Simulation summary

crystal, symmetry, case, method, remark, electron affinity χ [eV]
ZrNb3O6, R-3, "(11-20) surface, ending in O over O, NbO and NbO, from the bulk band edges", r2SCAN, -, 3.93
SrLaO₂(O₂), Cm, "(1 0 0) facet, terminated by O over O, O and Sr, from the bulk band edges", r2SCAN, -, 5.19
ZnAlCrS₄, Imma, "(1 0 1) facet, terminated by a half layer of Al over Zn, from the bulk band edges", r2SCAN, -, 3.52
CaPdTeO₆, P3̄1c, "(0001) facet, terminated by a half layer of Ca over 3 O, from the bulk band edges", r2SCAN, -, 2.77
Sr2CoTaO6, Fm-3m, "(100) surface, ending in CoTaO4 over Sr2O2, from the bulk band edges", r2SCAN+U, -, 3.84
BaMo(BO3)2, P-1, "(100) surface, ending in half a plane of O over B, O, half a plane of O and BaMo, from the bulk band edges", HSE06, -, 4.27
ordered Hf₀.₅Zr₀.₅O₂, Cmmm, "(0 1 0) facet, terminated by O over HfZrO₂, from the bulk band edges", HSE06, -, 3.21
CaCu₂F₉, P321, "(011̄1) facet, terminated by F over F and F, from the bulk band edges", HSE06, "The work function lies outside the usual range, so it may be wrong; The electron affinity lies outside the usual range, so it may be wrong", 8.30
Ba₂CePtO₆, Fm3̄m, "(1 0 0) facet, terminated by CePtO₄ over O, from the bulk band edges", r2SCAN, -, 2.99
C₂₄H₂₈Nd₂O₂₆, P1̄, "(0 0 1) facet, terminated by O over H and HO, from the bulk band edges", HSE06, 4f levels left out, 3.03
tetragonal ZrOS, P4/nmm, "(1 0 0) facet, terminated by ZrOS over ZrOS, from the bulk band edges", r2SCAN, -, 4.85
Sr₂LaCu₂GaO₇, Ima2, "(3 1 0) facet, terminated by Cu over Sr, from the bulk band edges", r2SCAN, -, 3.58
Sn2H3CPO3Cl2, P-1, "(01-1) surface, ending in H (out of SnH) over HC (out of HCOCl), Sn, H, O, half a plane of P2O2, OCl (out of HCOCl), Cl, Sn (out of SnH) and SnH, from the bulk band edges", r2SCAN+rVV10, -, 1.85
ordered Mg₀.₅Cd₀.₅SiAs₂, I4̄, "(1 0 1) facet, terminated by a half layer of As over Cd, from the bulk band edges", r2SCAN, -, 3.39
CsTbS₂, R3̄m, "(101̄1) facet, terminated by a half layer of Cs over S, from the bulk band edges", r2SCAN+rVV10, 4f levels left out, 1.84
CdSiAsP, I2₁2₁2₁, "(0 0 1) facet, terminated by a half layer of As over CdSi, from the bulk band edges", HSE06, -, 3.93
Ba₃SrCa₂Te₆, C2/m, "(5 1 2) facet, terminated by BaCaTe₂ (out of Ba₃SrCa₂Te₆) over Ba₂Ca₂Te₄ (out of Ba₃SrCa₂Te₆) and Ba₃SrCa₂Te₆, from the bulk band edges", r2SCAN+rVV10, -, 2.74
Sr3BiAlO6, P21/c, "(010) surface, ending in O over SrBi, from the bulk band edges", HSE06, -, 0.67
BaMnB2O5, P21/c, "(11-1) surface, ending in half a plane of Ba over O, from the bulk band edges", HSE06, -, -0.05
Ce(HCO₂)₃, R3m, "(112̄0) facet, terminated by O over H, C and O, from the bulk band edges", HSE06, -, 1.81
BaPdF5, C2/c, "(100) surface, ending in F over F and BaPdF, from the bulk band edges", r2SCAN, -, 6.63
LaYV2O8, I-4m2, "(110) surface, ending in 2 O over YV, from the bulk band edges", r2SCAN, -, 4.83
FeB₂, Pnma, "(1 0 0) facet, terminated by 2 B over Fe, from the bulk band edges", r2SCAN, -, 4.89
Cu₄SiP₈, I4₁/a, "(1 1 0) facet, terminated by Cu over P, Cu and P, from the bulk band edges", HSE06, -, 3.80
Ruddlesden-Popper Sr₂TiO₄, I4/mmm, "(1 0 1) facet, terminated by a half layer of O over Sr, from the bulk band edges", HSE06, -, 1.71
Rb₂Se₅, P2₁2₁2₁, "(1 0 0) facet, terminated by a half layer of Se over Rb, from the bulk band edges", r2SCAN+rVV10, -, 3.51
ErPS, Pnma, "(0 0 1) facet, terminated by 2 S over Er, from the bulk band edges", r2SCAN, 4f levels left out, 5.34
GaAl₂As₃, Cc, "(0 1 0) facet, terminated by GaAlAs₂ over Al₂As₂, from the bulk band edges", HSE06, -, 3.58
SrCoGe2O6, C2/c, "(110) surface, ending in O over CoO, from the bulk band edges", r2SCAN+U, -, 3.81
Ba2PtO3, Immm, "(110) surface, ending in half a plane of O over Ba2PtO2, from the bulk band edges", HSE06, -, 2.39
AgAs₃O₈, C2/m, "(1 1 0) facet, terminated by a half layer of AgAs over 2 O, from the bulk band edges", HSE06, -, 4.54
SrCu₃O₄, Cmmm, "(1 1 1) facet, terminated by O over Cu, O and SrCu, from the bulk band edges", HSE06, -, 2.67